[r2SCAN+rVV10] Cs2SrCu2Cl6 in C2/m: effective mass of holes in the b direction = 3.2 m0, hole eff. mass (15° from a) = 13 m0, hole effective mass at 15° from the normal to the ab plane = 35 m0
[r2SCAN meta-GGA] SrEu(OH)2I2 in Cm: effective mass of holes in the b direction = 35 m0
[r2SCAN+rVV10] C22H40N10O8 in P-1: hole eff. mass (3° from [1−10]) = 20 m0, hole eff. mass (9° from [11−1]) = 27 m0
[r2SCAN meta-GGA] Ac2CuGaO6 in P4/mmm: m_h* (ab plane) = 0.36 m0
[r2SCAN+rVV10] Cs2CeIn2As4 in C2/m: effective mass of holes in the b direction = 0.82 m0, hole eff. mass (2° from c) = 1.2 m0, hole effective mass at 2° from the normal to the bc plane = 4.9 m0
[r2SCAN meta-GGA] BaAgGaF6 in P312: m_h* (ab plane) = 47 m0
[r2SCAN+rVV10] Rb2SnCl4F2 in C2/m: effective mass of holes in the b direction = 0.75 m0, hole eff. mass (3° from a) = 8.4 m0, hole effective mass at 3° from the normal to the ab plane = 30 m0
[r2SCAN meta-GGA] CdAlRhS4 in P4_122: m_h* (ab plane) = 3.2 m0, effective hole mass along the crystallographic c axis = 1.3 m0
[r2SCAN meta-GGA] BaSO3 in Pm: hole eff. mass (2° from a) = 1.9 m0, hole effective mass at 2° from the normal to the ab plane = 4.8 m0, effective mass of holes in the b direction = 5.2 m0
[r2SCAN+rVV10] CsRbLiI3 in Cmcm: effective hole mass along the crystallographic c axis = 0.39 m0, hole mass along the a-axis = 20 m0
[r2SCAN meta-GGA] IrF4 in P2_12_12_1: effective mass of holes in the b direction = 7.5 m0, effective hole mass along the crystallographic c axis = 25 m0
[r2SCAN+U] FeSiP3O11 in R-3c: m_h* (ab plane) = 23 m0, effective hole mass along the crystallographic c axis = 14 m0
[r2SCAN meta-GGA] SrCu4S3 in Cmcm: hole mass along the a-axis = 0.21 m0, effective hole mass along the crystallographic c axis = 1.8 m0, effective mass of holes in the b direction = 2.1 m0
[r2SCAN meta-GGA] Ba2CeF8 in C2/m: effective mass of holes in the b direction = 9.2 m0
[r2SCAN+U] FeHf2F11 in Ibam: effective mass of holes in the b direction = 7.6 m0, hole mass along the a-axis = 11 m0, effective hole mass along the crystallographic c axis = 25 m0
[r2SCAN+rVV10] C12H16INO2S in P2_1: hole eff. mass (2° from [101]) = 9.9 m0, effective mass of holes in the b direction = 18 m0
[r2SCAN+rVV10] CsRbPbS2 in C2/m: effective mass of holes in the b direction = 0.81 m0, hole eff. mass (2° from c) = 2.8 m0, hole effective mass at 2° from the normal to the bc plane = 15 m0
[r2SCAN meta-GGA] Rb2PdH4 in P4_2/mnm: m_h* (ab plane) = 12 m0, effective hole mass along the crystallographic c axis = 13 m0
[r2SCAN+rVV10] BaNdAuSe2S in Cmcm: hole mass along the a-axis = 0.28 m0, effective mass of holes in the b direction = 0.84 m0, effective hole mass along the crystallographic c axis = 1.3 m0
[r2SCAN meta-GGA] LaAgPF in P4/nmm: m_h* (ab plane) = 0.25 m0, effective hole mass along the crystallographic c axis = 4.0 m0
[r2SCAN meta-GGA] Ba2Sr2CaTi5O15 in Pm: effective mass of holes in the b direction = 1.0 m0, hole eff. mass (19° from [10−1]) = 1.2 m0, hole eff. mass (18° from [101]) = 29 m0
[r2SCAN meta-GGA] Li6WO6 in R-3: m_h* (ab plane) = 3.2 m0, effective hole mass along the crystallographic c axis = 4.2 m0
[r2SCAN meta-GGA] RbAcNb2O7 in P4/mmm: m_h* (ab plane) = 1.5 m0
[r2SCAN+rVV10] Tl2SnCl5F in I4mm: m_h* (ab plane) = 1.2 m0, effective hole mass along the crystallographic c axis = 0.54 m0